Computed values

r²SCAN predicts that Ti5Re11 (space group #221) has a magnetization M of 0.0 μ_B/atom.
r2SCAN+rVV10 predicts that TlLa2I2 (space group #166) has a magnetization M of 0.0 μ_B/atom.
r²SCAN gives Fe31Pd32P (space group I4/mmm) a magnetization M of 1.7 μ_B/atom.
r²SCAN gives AgIrS2 (space group #11) a magnetization M of 0.0 μ_B/atom.
r²SCAN predicts that MnGaSn (space group #129) has a magnetization M of 0.0 μ_B/atom.
r2SCAN+rVV10 gives Y3AsSe2 (space group #71) a magnetization M of 0.0 μ_B/atom.
GGA-PBEsol gives BaAl5 (space group P6/mmm) a magnetization M of 0.0 μ_B/atom.
r2SCAN+U predicts that CrSnAsO6 (space group #102) has a magnetization M of 0.0 μ_B/atom.
r2SCAN+rVV10 predicts that Sc3TaN4 (space group #65) has a magnetization M of 0.0 μ_B/atom.
HSE06 predicts that Mg3TeSe2 (space group #9) has a magnetization M of 0.0 μ_B/atom.
r²SCAN gives MgMo3S4 (space group #2) a magnetization M of 0.0 μ_B/atom.
GGA-PBEsol gives Ba2LaAsO6 (space group #225) a magnetization M of 0.0 μ_B/atom.
r²SCAN predicts that ZrCoZn (space group #74) has a magnetization M of 0.3 μ_B/atom.
r²SCAN predicts that BaPo (space group #225) has a magnetization M of 0.0 μ_B/atom.
r²SCAN predicts that LiPdSn2 (space group R3m) has a magnetization M of 0.0 μ_B/atom.
HSE06 gives La8Ga7VO24 (space group #2) a magnetization M of 0.1 μ_B/atom.
r²SCAN gives NbMoN2 (space group Pmmn) a magnetization M of 0.0 μ_B/atom.
GGA-PBEsol gives Sc3RuC4 (space group #71) a magnetization M of 0.0 μ_B/atom.
r²SCAN gives Dy6TmS8 (space group #225) (remark: 4f moments left out) a magnetization M of 0.0 μ_B/atom.
HSEsol predicts that Tl2Cu2SnS4 (space group #72) has a magnetization M of 0.0 μ_B/atom.
r²SCAN gives Au2ZnAl (space group #99) a magnetization M of 0.0 μ_B/atom.
r²SCAN gives SrTbF5 (space group C2/c) (remark: 4f moments left out) a magnetization M of 0.0 μ_B/atom.
r²SCAN predicts that Sc4Pt2GeAs (space group #6) has a magnetization M of 0.0 μ_B/atom.
r2SCAN+rVV10 gives In2BiSb (space group #122) a magnetization M of 0.0 μ_B/atom.